DFT results

Within vdW-DF-cx, Mg2CoRhSi [Pmc2_1] is found to have a density of electronic states g(E) within roughly 0.4 eV on either side of the Fermi level of 0.508 states/eV per atom.
Within r²SCAN+SOC, a Pd-for-Ru substitution (Pd_Ru) in YRuIrSi2 [I-4m2] (20% Pd doping) is found to have a density of electronic states g(E) within roughly 0.4 eV on either side of the Fermi level of 0.337 states/eV per atom.
P substituting for Ge (site 4 of 8) in Sn3Si5Ge8 [R3m] (4.17% P) was studied in r2SCAN, where its density of electronic states g(E) within roughly 0.4 eV on either side of the Fermi level equals 0.136 states/eV per atom.
Within HSE06, In3AsSb2 [P1] is found to have a density of electronic states g(E) within roughly 0.4 eV on either side of the Fermi level of 0.359 states/eV per atom.
A W-for-Ti substitution (W_Ti) in L12 TiPd3 [Pm-3m] (1 out of 8) was studied in MS-PBEl, where its density of electronic states g(E) within roughly 0.4 eV on either side of the Fermi level equals 0.903 states/eV per atom.
A neutral Pt vacancy (V_Pt) (12-fold site) in CrPt5As [P4/mmm] (supercell of 28 atoms) was studied in HLE17, where its density of electronic states g(E) within roughly 0.4 eV on either side of the Fermi level equals 0.730 states/eV per atom, its spin polarization near the Fermi level equals 54.28 %, its net spin magnetisation per cell equals 15.87 μB and its maximum atom-resolved spin moment equals 3.873 μB.
Sn substituting for Bi in MgCu4Bi [F-43m] (25% Sn) was studied in r²SCAN+rVV10, where its density of electronic states g(E) within roughly 0.4 eV on either side of the Fermi level equals 0.284 states/eV per atom.
Within HSE03, F substituting for C in HfRu3C [Pm-3m] (1 in 8) is found to have a density of electronic states g(E) within roughly 0.4 eV on either side of the Fermi level of 0.442 states/eV per atom.
Ba3Sr2Sb3 [P63/mcm] was studied in optB88-vdW, where its density of electronic states g(E) within roughly 0.4 eV on either side of the Fermi level equals 0.382 states/eV per atom.
Au5Ag [P4/mmm] was studied in r2SCAN, where its density of electronic states g(E) within roughly 0.4 eV on either side of the Fermi level equals 0.280 states/eV per atom.
Within r2SCAN, a neutral Pd-on-Pt antisite defect (Pd_Pt) (3-fold site) in Pt2Pd4GeSi2 [P1] (supercell of 27 atoms) is found to have a density of electronic states g(E) within roughly 0.4 eV on either side of the Fermi level of 0.210 states/eV per atom.
TaNi9Sb2 [P4/mmm] was studied in optB88-vdW, where its density of electronic states g(E) within roughly 0.4 eV on either side of the Fermi level equals 0.661 states/eV per atom.
Within HISS, a Cd-for-Zn substitution (Cd_Zn) in RuZn4 [I4/m] (1 out of 20) is found to have a density of electronic states g(E) within roughly 0.4 eV on either side of the Fermi level of 0.187 states/eV per atom.
Within PBEsol, Sr2Pd4BiSb [C2/c] is found to have a density of electronic states g(E) within roughly 0.4 eV on either side of the Fermi level of 0.456 states/eV per atom and a ΔE_mix vs. Pmmn SrPd2Bi and Pmmn SrPd2Sb of -1.357 meV/atom.
A Ga-for-Zn substitution (Ga_Zn) (11-fold site) in Ir2AuZn4 [Cmmm] (1 out of 16) was studied in r²SCAN+SOC, where its density of electronic states g(E) within roughly 0.4 eV on either side of the Fermi level equals 0.281 states/eV per atom.
Within HSE06, a neutral La vacancy (V_La) (site 4 of 5) in MgLa12Al3 [P4/mmm] (supercell of 32 atoms) is found to have a density of electronic states g(E) within roughly 0.4 eV on either side of the Fermi level of 1.009 states/eV per atom.
An In-for-Sn substitution (In_Sn) in ScPt9Sn2 [P4/mmm] (1 out of 4) was studied in r²SCAN+SOC, where its density of electronic states g(E) within roughly 0.4 eV on either side of the Fermi level equals 0.492 states/eV per atom.
Sb substituting for Al (6-fold site) in Cu2Al3 [P-3m1] (1 in 18) was studied in vdW-DF-cx, where its density of electronic states g(E) within roughly 0.4 eV on either side of the Fermi level equals 0.282 states/eV per atom.
Within LDA, a neutral V-on-Ni antisite (next to 12 Ni) in VNi7 [Fm-3m] (32-atom cell) is found to have a density of electronic states g(E) within roughly 0.4 eV on either side of the Fermi level of 1.354 states/eV per atom, a spin polarization near the Fermi level of -0.57 %, a net spin magnetisation per cell of 0.156 μB and a maximum atom-resolved spin moment of 0.025 μB.
A Ti-for-Ta substitution (Ti_Ta) in TaW2Mo3 [P4/mmm] (1 out of 4) was studied in r2SCAN, where its density of electronic states g(E) within roughly 0.4 eV on either side of the Fermi level equals 0.472 states/eV per atom.
Within HSE06+D3(BJ), PtSTe [Cm] is found to have a density of electronic states g(E) within roughly 0.4 eV on either side of the Fermi level of 0.177 states/eV per atom.
Within rVV10, a Ta-for-Nb substitution (Ta_Nb) (site 1 of 3) in Nb2SSe3 [P-6m2] (1 out of 12) is found to have a density of electronic states g(E) within roughly 0.4 eV on either side of the Fermi level of 0.749 states/eV per atom.
A neutral Co vacancy (V_Co) in FeCoP4 [P2/m] (supercell of 24 atoms) was studied in HSE06, where its density of electronic states g(E) within roughly 0.4 eV on either side of the Fermi level equals 0.087 states/eV per atom, its spin polarization near the Fermi level equals 19.57 %, its net spin magnetisation per cell equals 2.908 μB and its maximum atom-resolved spin moment equals 0.958 μB.
Within PBEsol, a P-for-As substitution (P_As) in Sc3AsS2 [P-3m1] (1 out of 4) is found to have a density of electronic states g(E) within roughly 0.4 eV on either side of the Fermi level of 0.425 states/eV per atom.